{"formula": "zinc-blende GaSb", "sg": "F-43m, No. 216", "case": "Sn_{Ga} defect", "xc": "DD-RSH-CAM", "remark": "further charges may be stable", "transition level above valence band (+1/0) [eV]": 0.98, "transition level below conduction band (+1/0) [eV]": 0.00}
{"formula": "monoclinic Nd(IO3)3", "sg": "P2_1/c, No. 14", "case": "V_{Nd} defect", "xc": "HSE", "remark": "4f levels left out", "transition level above valence band (+1/-3) [eV]": 1.97, "transition level below conduction band (+1/-3) [eV]": 2.94}
{"formula": "RbYO2", "sg": "R-3m", "case": "Cl on O's site", "xc": "HSE", "transition level above valence band (+1/0) [eV]": 5.12, "transition level below conduction band (+1/0) [eV]": 0.04}
{"formula": "rhombohedral AgCu3O2", "sg": "R-3m, No. 166", "case": "V_{Cu} defect", "xc": "r²SCAN with HSE06 band edges", "transition level above valence band (0/-1) [eV]": 0.12, "transition level below conduction band (0/-1) [eV]": 1.83}
{"formula": "orthorhombic Lu2ZrO5", "sg": "Cmcm, No. 63", "case": "V_{O} defect, at (0, 0.05, 0.62), Wyckoff 8f", "xc": "DD-RSH-CAM", "transition level above valence band (-1/-2) [eV]": 7.33, "transition level below conduction band (-1/-2) [eV]": 0.03}
{"formula": "vacancy-ordered double perovskite Cs2TeI6", "case": "Ba_{Cs} defect", "xc": "r²SCAN+rVV10 with HSE06 band edges", "remark": "further charges may be stable", "transition level above valence band (+1/0) [eV]": 1.44, "transition level below conduction band (+1/0) [eV]": 0.33}
{"formula": "BN", "sg": "F-43m", "case": "C on N's site next to a vacancy of B", "xc": "r²SCAN", "remark": "C_N–v_B can rearrange into a lower defect", "transition level above valence band (0/-1) [eV]": 1.49, "transition level above valence band (-1/-2) [eV]": 2.21}
{"formula": "monoclinic Na2Cu4S3", "sg": "C2/m, No. 12", "case": "H_{i} defect", "xc": "r²SCAN with HSE06 band edges", "transition level above valence band (+1/-1) [eV]": 0.23, "transition level below conduction band (+1/-1) [eV]": 0.55}
{"formula": "NaCl-type MgSe", "case": "Li_{Mg} defect", "xc": "HSE", "remark": "further charges may be stable", "transition level above valence band (0/-1) [eV]": 0.06, "transition level below conduction band (0/-1) [eV]": 2.60}
{"formula": "monoclinic MgZn7O8", "sg": "Cm, No. 8", "case": "Al_{Mg} defect", "xc": "HSE", "transition level above valence band (+1/0) [eV]": 2.77, "transition level below conduction band (+1/0) [eV]": 0.04}
{"formula": "hexagonal BaGeSi3O9", "sg": "P-6c2, No. 188", "case": "Al_{Ge} defect", "xc": "r²SCAN with HSE06 band edges", "remark": "further charges may be stable", "transition level above valence band (0/-1) [eV]": 1.70, "transition level below conduction band (0/-1) [eV]": 4.30}
{"formula": "SrTiO3", "sg": "R-3c", "case": "interstitial Sr", "xc": "HSE", "remark": "By its imaginary polar vibration the perfect crystal would distort at 0 K, and these numbers are for the undistorted form", "transition level above valence band (+2/+1) [eV]": 3.40, "transition level below conduction band (+2/+1) [eV]": 0.00, "transition level above valence band (+1/0) [eV]": 3.40, "transition level below conduction band (+1/0) [eV]": 0.00}
{"formula": "cubic Mg3ZnO4", "sg": "P-43m, No. 215", "case": "Al_{Mg} defect", "xc": "r²SCAN with HSE06 band edges", "remark": "further charges may be stable", "transition level above valence band (+1/0) [eV]": 4.33, "transition level below conduction band (+1/0) [eV]": 0.12}
{"formula": "Na2Te2O5", "sg": "C2/c", "case": "interstitial Na", "xc": "r²SCAN with HSE06 band edges", "remark": "further charges may be stable", "transition level above valence band (+1/0) [eV]": 2.62, "transition level below conduction band (+1/0) [eV]": 1.47}
{"formula": "Be2GeSiAs4", "sg": "I-4", "case": "Al on Ge's site", "xc": "HSE", "transition level above valence band (0/-1) [eV]": 0.04, "transition level below conduction band (0/-1) [eV]": 1.21}
{"formula": "monoclinic Sb2S3", "sg": "C2/m, No. 12", "case": "Al_{Sb} defect, crystallographic site 4i, (x, y, z) = (0.13, 0, 0.49)", "xc": "r²SCAN+rVV10 with HSE06 band edges", "remark": "further charges may be stable", "transition level above valence band (0/-2) [eV]": 1.49, "transition level below conduction band (0/-2) [eV]": 0.12}
{"formula": "chalcopyrite MgSnAs2", "case": "Sn_{As} defect", "xc": "HSE", "transition level above valence band (+1/0) [eV]": 0.26, "transition level below conduction band (+1/0) [eV]": 1.04, "transition level above valence band (0/-1) [eV]": 0.93, "transition level below conduction band (0/-1) [eV]": 0.37}
{"formula": "In3AsSe3", "sg": "Cm", "case": "I on Se's site, site 2a at 0.18 0 0.09", "xc": "r²SCAN+rVV10 with HSE06 band edges", "transition level above valence band (+1/0) [eV]": 0.89, "transition level below conduction band (+1/0) [eV]": 0.01}
{"formula": "rock-salt BaTe", "case": "Ba_{i} defect", "xc": "r²SCAN+rVV10 with HSE06 band edges", "remark": "further charges may be stable", "transition level above valence band (+2/+1) [eV]": 2.07, "transition level below conduction band (+2/+1) [eV]": 0.24}
{"formula": "trigonal BaInGaF6", "sg": "P3m1, No. 156", "case": "V_{F} defect, 3d site at (0.51, 0.49, 0.9)", "xc": "DD-RSH-CAM", "transition level above valence band (+1/-1) [eV]": 3.56, "transition level below conduction band (+1/-1) [eV]": 2.79}
{"formula": "bixbyite In2O3", "sg": "Ia-3, No. 206", "case": "Al_{In}-Zn_{In} associate", "xc": "PBE0", "transition level above valence band (0/-1) [eV]": 1.48}
{"formula": "Zn3BeO4", "sg": "Pmn21", "case": "interstitial H", "xc": "r²SCAN with HSE06 band edges", "transition level above valence band (+1/-1) [eV]": 3.25, "transition level below conduction band (+1/-1) [eV]": 0.24}
{"formula": "wurtzite AlN", "sg": "P6_3mc, No. 186", "case": "Ca_{Al}-Y_{Al} associate", "xc": "r²SCAN", "transition level above valence band (+1/0) [eV]": 0.10, "transition level above valence band (0/-1) [eV]": 0.65}
{"formula": "Zn4Se3S", "sg": "R3m", "case": "Ho on Zn's site, site 3a at 0 0 0.74", "xc": "HSE", "remark": "4f levels left out", "transition level above valence band (+1/0) [eV]": 2.45, "transition level below conduction band (+1/0) [eV]": 0.03}